Calculated properties

Q: What does DFT-PBEsol give for Sn2SSe (space group No. 166) (R-3m-type order, 38% pairs of dissimilar atoms)?
A: The density is 5.795 g/cm³, the mean distance to the nearest neighbour is 2.907 Å, the lattice constant a is 4.136 Å and the lattice constant c is 80.87 Å.

Task: estimate the DFT-PBEsol result for CoRu2Ni (space group Cm).
Answer: density 11.14 g/cm³, mean distance to the nearest neighbour 2.519 Å, lattice constant a 8.538 Å, lattice constant b 2.586 Å, lattice constant c 4.386 Å and β of the conventional cell 100.2 °

Task: estimate the DFT-PBE result for Hf3Si3N8 (space group No. 44).
Answer: density 7.392 g/cm³, mean distance to the nearest neighbour 1.810 Å, lattice constant a 6.308 Å, lattice constant b 6.979 Å, lattice constant c 7.467 Å and mean distance from the Hf site to its first shell of neighbours 2.199 Å

Q: What does DFT-PBE give for Mg3Cu4O7 (space group No. 160)?
A: The density is 4.381 g/cm³, the mean distance to the nearest neighbour is 1.967 Å, the lattice constant a is 3.236 Å, the lattice constant c is 55.04 Å and the mean distance from the Cu site to its 4 nearest neighbours is 1.972 Å.

Task: estimate the DFT-PBE result for BaPbMn2O6 (space group No. 187).
Answer: density 6.711 g/cm³, mean distance to the nearest neighbour 2.101 Å, lattice constant a 5.654 Å, lattice constant c 4.920 Å and mean distance from the Pb site to its 12 nearest neighbours 2.938 Å

Task: estimate the DFT (r2SCAN) result for PbSi3C2Ge2 (space group Cmm2).
Answer: density 5.673 g/cm³, mean distance to the nearest neighbour 2.105 Å, lattice constant a 6.345 Å, lattice constant b 7.910 Å, lattice constant c 5.374 Å and mean distance from the Pb site to its 4 nearest neighbours 2.595 Å

Q: What does DFT-PBEsol give for InGa4Sb5 (space group No. 119)?
A: The density is 5.593 g/cm³, the mean distance to the nearest neighbour is 2.671 Å, the lattice constant a is 4.386 Å, the lattice constant c is 30.95 Å and the mean distance from the Sb site to its 4 nearest neighbours is 2.685 Å.

Q: What does DFT-PBE give for Li2ScTiRh4 (space group No. 166)?
A: The density is 7.523 g/cm³, the mean distance to the nearest neighbour is 2.596 Å, the lattice constant a is 4.323 Å, the lattice constant c is 21.20 Å and the mean distance from the Ti site to its 8 nearest neighbours is 2.615 Å.

Task: estimate the DFT-PBEsol result for Ba2SnTiO6 (space group No. 225).
Answer: density 6.728 g/cm³, mean distance to the nearest neighbour 2.160 Å, lattice constant a 8.095 Å and mean distance from the Ba site to its 8 nearest neighbours 2.862 Å

Task: estimate the DFT-PBE result for IrCuHg2 (space group No. 123).
Answer: density 16.08 g/cm³, mean distance to the nearest neighbour 2.796 Å, lattice constant a 3.093 Å and mean distance from the Ir site to its 14 nearest neighbours 3.021 Å

Task: estimate the DFT-PBEsol result for ZrRuSi4 (space group Amm2).
Answer: density 5.778 g/cm³, mean distance to the nearest neighbour 2.507 Å, lattice constant a 3.641 Å, lattice constant b 3.635 Å, lattice constant c 13.23 Å and mean distance from the Ru site to its 10 nearest neighbours 2.589 Å

Q: What does DFT-PBE give for Al3SbAs2 (space group P3m1)?
A: The density is 3.796 g/cm³, the mean distance to the nearest neighbour is 2.515 Å, the lattice constant a is 4.171 Å, the lattice constant c is 20.47 Å and the mean distance from the Sb site to its 4 nearest neighbours is 2.635 Å.

Task: estimate the DFT-PBE result for GeGa2S4 (space group I-4m2).
Answer: density 4.162 g/cm³, mean distance to the nearest neighbour 2.399 Å, lattice constant a 5.240 Å, lattice constant c 9.890 Å and mean distance from the Ga site to its 6 nearest neighbours 2.539 Å

Experimentally, Si (phase not stated) has a density of 2.33 g/cm³ (p+ diffused layer).
Q: What does DFT-PBE give for simple cubic Si?
A: The density is 2.873 g/cm³, the mean distance to the nearest neighbour is 2.532 Å, the lattice constant a is 2.532 Å and the mean distance from the Si site to its 6 nearest neighbours is 2.532 Å.

Task: estimate the DFT-PBEsol result for BaSrHf2O6 (space group No. 160).
Answer: density 8.037 g/cm³, mean distance to the nearest neighbour 2.230 Å, lattice constant a 5.829 Å, lattice constant c 14.28 Å and mean distance from the Hf site to its 6 nearest neighbours 2.061 Å

Q: What does DFT-PBEsol give for Mg2TeS (space group No. 115)?
A: The density is 3.150 g/cm³, the mean distance to the nearest neighbour is 2.557 Å, the lattice constant a is 4.291 Å, the lattice constant c is 5.963 Å and the mean distance from the Mg site to its 4 nearest neighbours is 2.619 Å.

Q: What does rev-vdW-DF2 give for B2NP (space group P-6m2)?
A: The density is 2.237 g/cm³, the mean distance to the nearest neighbour is 1.687 Å, the lattice constant a is 2.922 Å, the lattice constant c is 6.684 Å and the mean distance from the P site to its 3 nearest neighbours is 1.687 Å.

Q: What does DFT-PBEsol give for VPO5 (space group No. 129)?
A: The density is 3.259 g/cm³, the mean distance to the nearest neighbour is 1.555 Å, the lattice constant a is 6.191 Å, the lattice constant c is 4.306 Å and the shortest distance from V to another atom is 1.581 Å.

Q: What does DFT (r2SCAN) give for RbKCa2F6 (space group No. 225) (+1% uniaxial strain parallel to [001])?
A: The density is 2.995 g/cm³, the mean distance to the nearest neighbour is 2.407 Å, the shortest distance from K to its first shell of neighbours is 3.138 Å, the longest distance from K to its first shell of neighbours is 3.155 Å and the mean transverse strain is -0.136 %.

Task: estimate the DFT-PBE result for BeY3PS4 (space group No. 215).
Answer: density 3.564 g/cm³, mean distance to the nearest neighbour 2.383 Å, lattice constant a 5.874 Å and mean distance from the Y site to its 6 nearest neighbours 2.809 Å

Experiment gives ScTe (hexagonal, P63/mmc) a density of 5.65 g/cm³ (298 K).
Task: estimate the DFT-PBE result for ScTe (space group No. 225).
Answer: density 5.588 g/cm³, mean distance to the nearest neighbour 2.949 Å, lattice constant a 5.897 Å and mean distance from the Te site to its 6 nearest neighbours 2.949 Å

Task: estimate the PBE+D3(BJ) result for W4S5Se3 (space group No. 8) (Cm-type order, 55% pairs of dissimilar atoms).
Answer: density 8.503 g/cm³, mean distance to the nearest neighbour 2.437 Å, lattice constant a 12.96 Å, lattice constant b 6.407 Å, lattice constant c 5.542 Å and β of the conventional cell 105.9 °

Measurements on unstrained Co9S8 (pentlandite, Fm-3m) find a density of 5.34 g/cm³ (X-ray cell).
Q: What does DFT (r2SCAN) give for Co9S8 (space group Fm-3m) (-0.75% biaxial strain in the (110) plane)?
A: The density is 5.750 g/cm³, the mean distance to the nearest neighbour is 2.119 Å, the shortest distance from S to its first shell of neighbours is 2.072 Å, the longest distance from S to its first shell of neighbours is 2.317 Å and the strain normal to the (110) plane is 0.608 %.

Task: estimate the DFT-PBEsol result for NaPt2S3 (space group R-3m).
Answer: density 6.939 g/cm³, mean distance to the nearest neighbour 2.444 Å, lattice constant a 7.053 Å, lattice constant c 16.98 Å and mean distance from the Na site to its 6 nearest neighbours 3.050 Å

As measured, BP (F-43m) has a density of 2.89 g/cm³.
Q: What does DFT-PBE give for BP (space group No. 187)?
A: The density is 3.329 g/cm³, the mean distance to the nearest neighbour is 2.188 Å, the lattice constant a is 2.999 Å, the lattice constant c is 2.676 Å and the shortest distance from B to another atom is 2.188 Å.

Q: What does DFT-PBE give for Ga3AlAs2P2 (space group No. 156)?
A: The density is 4.183 g/cm³, the mean distance to the nearest neighbour is 2.414 Å, the lattice constant a is 3.965 Å, the lattice constant c is 13.06 Å and the mean distance from the P site to its 4 nearest neighbours is 2.411 Å.

Task: estimate the DFT-PBEsol result for Nb3CP2 (space group No. 155).
Answer: density 6.852 g/cm³, mean distance to the nearest neighbour 2.414 Å, lattice constant a 5.610 Å, lattice constant c 9.407 Å and mean distance from the Nb site to its 6 nearest neighbours 2.446 Å

Task: estimate the DFT-PBEsol result for TaTiSi4 (space group No. 38).
Answer: density 6.623 g/cm³, mean distance to the nearest neighbour 2.503 Å, lattice constant a 3.576 Å, lattice constant b 3.529 Å, lattice constant c 13.56 Å and mean distance from the Ta site to its 10 nearest neighbours 2.697 Å

Q: What does DFT-PBE give for MnPdPtCo (space group No. 99)?
A: The density is 12.37 g/cm³, the mean distance to the nearest neighbour is 2.549 Å, the lattice constant a is 2.895 Å, the lattice constant c is 6.654 Å and the mean distance from the Pd site to its 13 nearest neighbours is 2.805 Å.

Task: estimate the DFT (r2SCAN) result for CdCo4O5 (space group I-4m2).
Answer: density 5.675 g/cm³, mean distance to the nearest neighbour 1.992 Å, lattice constant a 3.321 Å, lattice constant c 22.72 Å and mean distance from the Co site to its 4 nearest neighbours 1.970 Å

Task: estimate the DFT-PBE result for ZrSi7C8 (space group No. 156).
Answer: density 3.567 g/cm³, mean distance to the nearest neighbour 1.917 Å, lattice constant a 3.141 Å, lattice constant c 20.92 Å and mean distance from the Zr site to its 4 nearest neighbours 2.131 Å

In experiments on NaNiO2 (monoclinic low-temperature form, C2/m), the density is 4.72 g/cm³.
Task: estimate the DFT-PBEsol result for NaNiO2 (space group No. 194).
Answer: density 4.058 g/cm³, mean distance to the nearest neighbour 1.994 Å, lattice constant a 2.962 Å and mean distance from the Na site to its 2 nearest neighbours 2.120 Å